Crystal, Case, Method, Remark, Result
polar orthorhombic (Pca21) ZrO2 with Al on 6.25% of the cation sites and Ta on 6.25% of the cation sites, "stress-free, one quasi-random Zr28Al2Ta2O64 cell, uniform polarization reversal through the tetragonal structure", DFT-PBEsol, the same calculation in r2SCAN+rVV10 missed its lab check; real films switch at far lower fields, intrinsic coercive field from the path's steepest slope (forward) 6.3 MV/cm; intrinsic coercive field from the path's steepest slope (backward) 9.2 MV/cm
decomposition of surface-bound CCHCHCCHCHC to surface-bound CCHCHCCHCC and hydrogen adatom on Rh(211), -, harmonic transition-state theory on r2SCAN+rVV10//rev-vdW-DF2, the same calculation in rev-vdW-DF2 missed its lab check on barriers; the slab's lower magnetic state isn't used, "log10 of the forward rate constant in s⁻¹ (200 °C) 2.0; log10 of the forward rate constant in s⁻¹ (300 °C) 4.0; log10 of the forward rate constant in s⁻¹ (400 °C) 5.4; log10 of the backward rate constant in s⁻¹ (300 °C, per site at unit coverages) 6.9"
TiI/Al3Ti(110) (Al-terminated), -, rev-vdW-DF2, this method missed its lab check, "formation energy (against Ti(s), HI(g) and H2(g)) -1.54 eV"
gas-phase ion-pair formation e⁻ + Si(vinyl)F2 → SiF2⁻ + C2H3⁺ + e⁻, -, B2GP-PLYP-D3(BJ)//ωB97X-D3(BJ), not checked against measurements, thermochemical threshold energy at 0 K 10.45 eV
Cl-terminated Si0.5Ge0.5(100)-(2×1) with one Cl per dimer atom, "etch step (*Ge)(*Si)GeCl2 + Cl2(g) → (*Ge)GeCl3 + *SiCl (Cl2 breaking the Ge-Si back bond; once the site has reacted with 1 Cl2), at the Ge that starts bonded to Cl at 2.18, Cl at 2.27, Si at 2.44 and Ge at 2.52 Å, whose 2.44 Å bond breaks, 1.22 nm² cell", RPBE//r2SCAN+rVV10, not checked against measurements; includes the strain of a crowded layer; one random arrangement of the alloy, reaction energy (from the separated reactants to the product) -1.31 eV
a-In–Ga–Zn–O with cation ratio In:Ga:Zn = 1:2:1, "In atom (bonded to 6 O at 2.10 to 2.21 Å), defect-free, quenched sample 2", LAK on r2SCAN geometries, "such values missed their lab check, which had only other elements; a learned potential made the glass; the sign means little, as η is near 1", quadrupole coupling C_Q of ¹¹⁵In -81 MHz
"Ni-terminated δ-Ni2Si(001) with a flat, clean surface", "cut with its top layer 0.38 Å above the next (Si) layer, primitive surface cell", PBEsol + Boltzmann transport, the same calculation in r2SCAN missed its lab check on pure metals, "diffuseness 1 - p of electron scattering (share of drift momentum lost, 0 if specular) 0.249; added resistivity times thickness per surface of a thick film (averaged over current directions) 4.53 μΩ cm nm; added resistivity times thickness per surface of a thick film (current along [010]) 5.67 μΩ cm nm; added resistivity times thickness per surface of a thick film (current along [100]) 3.40 μΩ cm nm; diffuseness 1 - p of electron scattering (share of drift momentum lost, 0 if specular) (before relaxation) 0.244; added resistivity times thickness per surface of a thick film (if it were fully diffuse) 18.23 μΩ cm nm"
amorphous In-Ga-Zn oxide (In:Ga:Zn = 1:1:2), "Zn atom (bonded to 4 O at 1.95 to 2.17 Å), defect-free, quenched sample 6", DFT-r2SCAN, such values missed their lab check; a learned potential made the glass, quadrupole coupling C_Q of ⁶⁷Zn 30.3 MHz; field-gradient asymmetry η 0.09
an isolated pair of neutral Ga and Hg atoms, "lowest electronic state found, head-on collision, by centre-of-mass energy", scalar-relativistic Hartree-Fock, not checked against measurements, distance of closest approach (at 1 eV) 2.332 Å; distance of closest approach (at 3 eV) 2.030 Å; distance of closest approach (at 10 eV) 1.716 Å; distance of closest approach (at 30 eV) 1.444 Å; distance of closest approach (at 100 eV) 1.164 Å; distance of closest approach (at 300 eV) 0.920 Å
gaseous W(NO), name: nitrosyltungsten, binary-encounter-Bethe (BEB) theory on Hartree-Fock orbitals with an ωB97M-V threshold, not checked against measurements; Hartree-Fock's electronic state may differ from DFT's; a ground state's spin is unsure; spin-contaminated, "electron-impact ionization rate coefficient (Maxwellian electrons, kT = 2 eV) 6.1e-16 m³/s; electron-impact ionization rate coefficient (Maxwellian electrons, kT = 3 eV) 3.7e-15 m³/s; electron-impact ionization rate coefficient (Maxwellian electrons, kT = 5 eV) 1.8e-14 m³/s; electron-impact ionization rate coefficient (Maxwellian electrons, kT = 10 eV) 7.4e-14 m³/s"
the gas-phase ion-pair formation e⁻ + BH2F → BHF⁺ + H⁻ + e⁻, -, ωB97M-V//ωB97X-D3(BJ), not checked against measurements, thermochemical threshold energy at 0 K 11.55 eV
clean tungsten (110) surface, "MoCl5 adsorbed on a full inhibitor layer of (dimethylamino)dimethyl(octyl)silane (bound by SiMe2(nOct)(NMe2) → SiC11H26N* + CH3*; 1.3 per nm²), less one molecule per cell,, 1.48 nm² cell, gas at 10 Pa", transition-state theory on optB88-vdW//r2SCAN+rVV10, "not checked against measurements; the inhibitors move aside, over an unknown barrier; with estimated vibrations", "log10 of the equilibrium fractional coverage by the intact molecule, ignoring reactions (400 °C) 0.0"
CH on the (211) surface of iridium, -, rev-vdW-DF2, this method missed its lab check, formation energy (against CH4(g) and H2(g)) 0.45 eV
germanium dangling bond back-bonded to three germanium atoms near the interface of GeO2 with Ge(001), "1.5 Å into the Ge from interface 2, total charge 0, reaction: Ge-H → bare Ge + H in a nearby bond", RPBE, "one path at one site in one model; may include a change elsewhere in the stack; more than one step, with one saddle converged; not checked against measurements", forward barrier 1.34 eV
gas-phase reaction Ir(hfac)(cod) + H2 → IrH(cod) + Hhfac, "cod: 1,5-cyclooctadiene, hfac: hexafluoroacetylacetonato", transition-state theory on PBE0-D3(BJ), not checked against measurements; the saddle lies below the separated products; oxidative addition wasn't searched, log10 of the rate per molecule in s⁻¹ under 100 Pa of the co-reactant (200 °C) -10.3; log10 of the rate per molecule in s⁻¹ under 100 Pa of the co-reactant (300 °C) -6.5; log10 of the rate per molecule in s⁻¹ under 100 Pa of the co-reactant (400 °C) -3.9
"amorphous MoO3 with an OH density of 4.1 nm⁻², as a model of native Mo oxide", "reaction MoCl5 → MoCl4* + Cl* at a full inhibitor layer of ethanol (bound by EtOH + OH* → C2H5O* + H2O; 3.4 per nm²), less one molecule per cell,, 1.46 nm² cell", optB88-vdW//r2SCAN+rVV10, not checked against measurements; one patch of a glass that a learned potential made, reaction energy (from the separated reactants to the adsorbed products) -1.68 eV
gaseous FeCpCl(CO)2, name: dicarbonylchloro(cyclopentadienyl)iron, binary-encounter-Bethe (BEB) theory on Hartree-Fock orbitals with an ωB97M-V threshold, not checked against measurements; Hartree-Fock's electronic state may differ from DFT's, peak total electron-impact ionization cross section 21.6 Å²; electron energy at the peak of the ionization cross section 84 eV
gas-phase dissociation InH(NEt2) → InH + NEt2, -, B2GP-PLYP-D3(BJ)//ωB97X-D3(BJ), not checked against measurements, bond dissociation energy at 0 K 1.12 eV
rutile SnO2, "substitutional Er impurity at the Sn site, charge -1, no free-carrier scattering, 1e20 defects/cm³", PBEsol (partly with r2SCAN force constants) + T-matrix and Boltzmann transport, the same calculation in r2SCAN missed its lab check on dopants that give free carriers; the defect's scattering is probably a little low, mean phonon-defect scattering rate from the force-constant change alone (1.5 THz) 0.74 ns⁻¹; mean phonon-defect scattering rate from the force-constant change alone (2 THz) 34 ns⁻¹; mean phonon-defect scattering rate from the force-constant change alone (3 THz) 34 ns⁻¹; mean phonon-defect scattering rate from the force-constant change alone (4 THz) 25 ns⁻¹; mean phonon-defect scattering rate from the force-constant change alone (6 THz) 58 ns⁻¹; mean phonon-defect scattering rate from the force-constant change alone (8 THz) 31 ns⁻¹
"initially bare cubic TaN(100), after adsorbing 15.6 F per nm²", 0.77 nm² cell, r2SCAN+rVV10, "a rebuilt layer, which a real surface needn't reach; from a provisional projection; r2SCAN+rVV10's magnetism here may be an artefact; the slab may be too thin; the starting surface has a lower form", mean ICOHP of the intact back bonds to N before the modification (lifted surface Ta bonded to 1 F of the added atoms) -3.28 eV; mean ICOHP of the intact back bonds to N after the modification (lifted surface Ta bonded to 1 F of the added atoms) -3.86 eV
RuAl(110) with 6.0 Cl per square nanometre adsorbed on its terrace, "etch step *AlCl + *Cl → AlCl2(g) (the Al is an adatom, and takes Cl from the terrace), 1.00 nm² cell", r2SCAN+rVV10, its electronic state is in doubt; r2SCAN+rVV10's magnetism here may be an artefact, zero-point correction to the activation barrier -0.02 eV
corundum (Al2O3), "substitutional Ge impurity at the Al site, charge -2, spin 1/2, about C3 symmetry, nucleus: O with 3 Al at 1.80 to 1.88 Å and 1 Ge at 2.05 Å, 2.05 Å from the atom with the most spin, mean of 3 alike", r2SCAN on HSE06 geometries, this charge is never the stable one; in a test radical the isotropic part was over 25% off the all-electron value, isotropic ¹⁷O hyperfine coupling a 7.25 MHz; axial ¹⁷O hyperfine coupling b (A∥ = a + 2b) -3.48 MHz
product complex of the gas-phase ligand exchange Ru(Me-amd)2(CO)2 + SiH2Cl2 → Ru(Me-amd)Cl(CO)2 + SiH2ClN(C(CH3)(NCH3))(CH3), "singlet; Me-amd: N,N'-dimethylacetamidinate", ωB97X-D3(BJ), -, entropy at 298 K and 1 bar relative to the separated reactants -212.7 J/(mol K); total Hirshfeld charge on the first reactant's atoms 0.30 e
the reaction AlH3(N(CH3)3)* → AlH3* + N(CH3)3* on Al-terminated θ-CuAl2(001) precovered with 1.1 acac per nm², "1.83 nm² cell, acac: acetylacetonate", harmonic transition-state theory on rev-vdW-DF2, "this method missed its lab check on clean surfaces' barriers; only an estimate, as no saddle converged; may be too fast, as any rise to the separated fragments isn't counted", "log10 of the forward rate constant in s⁻¹ (200 °C) 3.7; log10 of the forward rate constant in s⁻¹ (300 °C) 5.4; log10 of the forward rate constant in s⁻¹ (400 °C) 6.7; log10 of the reaction probability per collision from the gas (300 °C, if the layer doesn't block it) 0.0"